Mg2TeSe (R3m, #160), Cu_Mg / the study of a defect in HSE06 (in r2SCAN+rVV10's lattice) / defect acceptor ionization energy E_A − E_V calculated with HSE06 0.94 eV / ionisation energy of the defect's deepest level with respect to the nearer band edge (HSE06) 0.94 eV
orthorhombic InAgS2, Co_In / the study of a defect in HSE06 (in r2SCAN's lattice) / defect acceptor ionization energy E_A − E_V calculated with HSE06 0.20 eV / ionisation energy of the defect's deepest level with respect to the nearer band edge (HSE06) 0.20 eV
Bi3SbTe6 (P2_1/m, #11), Na_Bi / the study of a defect in HSE06 (with r2SCAN+rVV10's lattice and size correction) / defect acceptor ionization energy E_A − E_V calculated with HSE06 0.23 eV / ionisation energy of the defect's deepest level with respect to the nearer band edge (HSE06) 0.23 eV
GaNbP2O12S (Cc, #9), Se_P / the study of a defect in HSE06 (with r2SCAN's lattice and size correction) / defect acceptor ionization energy E_A − E_V calculated with HSE06 2.20 eV / ionisation energy of the defect's deepest level with respect to the nearer band edge (HSE06) 2.20 eV / dopant donor level below the CBM (HSE06) 2.27 eV
FeSi-type RuSi (P213), Ru vacancy / a hydrogen-like model (on r2SCAN's band mass) (remark: a hydrogen-like estimate) / defect acceptor ionization energy E_A − E_V calculated with HSE06 0.01 eV / ionisation energy of the defect's deepest level with respect to the nearer band edge (HSE06) 0.04 eV
SrAl2S4 (Fddd), Si on Al's site / the study of a defect in HSE06 (with r2SCAN's lattice and size correction) / defect acceptor ionization energy E_A − E_V calculated with HSE06 3.30 eV / ionisation energy of the defect's deepest level with respect to the nearer band edge (HSE06) 1.52 eV / HSE06 silicon donor ionization energy 1.52 eV
Zr2CsBr9 (P2/c, #13), Nb_Zr / the study of a defect in HSE06 (on r2SCAN+rVV10's structures) / defect acceptor ionization energy E_A − E_V calculated with HSE06 3.27 eV / ionisation energy of the defect's deepest level with respect to the nearer band edge (HSE06) 1.58 eV / dopant donor level below the CBM (HSE06) 2.13 eV
Ga2Cu2Te3S (C2, #5), H_i / the study of a defect in HSE06 (with r2SCAN+rVV10's lattice and size correction) / defect acceptor ionization energy E_A − E_V calculated with HSE06 0.68 eV / ionisation energy of the defect's deepest level with respect to the nearer band edge (HSE06) 0.68 eV / HSE06 donor ionisation energy of interstitial hydrogen (level below E_C) 0.88 eV / formation energy of interstitial H⁺ at the valence band maximum (HSE06, relative to H2 gas) 1.45 eV
2H-WS2, N_i / the study of a defect in HSE06 (with r2SCAN+rVV10's lattice and size correction) / defect acceptor ionization energy E_A − E_V calculated with HSE06 0.76 eV / ionisation energy of the defect's deepest level with respect to the nearer band edge (HSE06) 0.76 eV
AlGaCu2Te4 (I-4, #82), Cu_Ga / the study of a defect in HSE06 (with r2SCAN+rVV10's lattice and size correction) / defect acceptor ionization energy E_A − E_V calculated with HSE06 0.13 eV / ionisation energy of the defect's deepest level with respect to the nearer band edge (HSE06) 0.54 eV
Bi2W3O16Te2 (C2/c, #15), Sn_Te / the study of a defect in HSE06 (with r2SCAN's lattice and size correction) / defect acceptor ionization energy E_A − E_V calculated with HSE06 2.31 eV / ionisation energy of the defect's deepest level with respect to the nearer band edge (HSE06) 2.02 eV
β-Al2SrO4 (P6_3, #173), F_O / the study of a defect in HSE06 (with r2SCAN's lattice and size correction) / defect acceptor ionization energy E_A − E_V calculated with HSE06 4.92 eV / ionisation energy of the defect's deepest level with respect to the nearer band edge (HSE06) 0.92 eV / dopant donor level below the CBM (HSE06) 0.92 eV